At the PBEsol level, Zn5MgSeTe5 in P3m1, trigonal shows a reciprocal of the direction-averaged inverse hole effective mass of 0.231 mₑ.

According to r2SCAN, H3Se2 in P1 (at 2 GPa) (remark: doubtful) has a reciprocal of the direction-averaged inverse hole effective mass of 1.046 mₑ.

At the optPBE-vdW level, PbTlIBr2 in Cmc2_1, orthorhombic (on the lattice of CsPbIBr2) (remark: doubtful) shows a reciprocal of the direction-averaged inverse hole effective mass of 1.158 mₑ.

According to r2SCAN+rVV10, PbSe3 in P2_1/m, monoclinic (remark: doubtful) has a reciprocal of the direction-averaged inverse hole effective mass of 0.227 mₑ.

According to rev-vdW-DF2, GeClBr in C2/m, monoclinic (remark: doubtful) has a reciprocal of the direction-averaged inverse hole effective mass of 1.676 mₑ.

At the r2SCAN+rVV10 level, V2OH2F2 in C2/c, monoclinic (+3.6% shear strain between [010] and [001]) (remark: doubtful) shows a reciprocal of the direction-averaged inverse hole effective mass of 4.512 mₑ.

At the rev-vdW-DF2 level, Hf2Ti2SnS10 in C2/m (+2.4% biaxial strain in the (100) plane) shows a reciprocal of the direction-averaged inverse hole effective mass of 0.696 mₑ, an energy difference ΔE with respect to the unstrained lattice of 6.485 meV atom⁻¹ and an average in-plane stress (tensile positive) of 2.083 GPa.

According to PBEsol, MgCa5Te5S in Cm, monoclinic (+1.5% biaxial strain in the (100) plane, other dimensions held) has a reciprocal of the direction-averaged inverse hole effective mass of 0.368 mₑ, an energy difference ΔE with respect to the unstrained lattice of 3.615 meV atom⁻¹ and an average in-plane stress (tensile positive) of 1.395 GPa.

At the r2SCAN level, Cd3MgSe4 in R3m, rhombohedral shows a reciprocal of the direction-averaged inverse hole effective mass of 0.320 mₑ.

According to r2SCAN, MgCd2SSe2 in P-3m1, trigonal has a reciprocal of the direction-averaged inverse hole effective mass of 0.495 mₑ and a median of the energy distribution of optical transitions of 5.159 eV.

At the r2SCAN level, LaTaO4 in Cmc21 (remark: doubtful) shows a reciprocal of the direction-averaged inverse hole effective mass of 2.550 mₑ.

At the r2SCAN+D4 level, C22H12S2 in P21 (at 2 GPa) shows a reciprocal of the direction-averaged inverse hole effective mass of 1.949 mₑ.